Calculated properties

[DFT (PBEsol)] KH2N [P21212], (100) surface, 9.2 Å film: ionization potential = 3.35 eV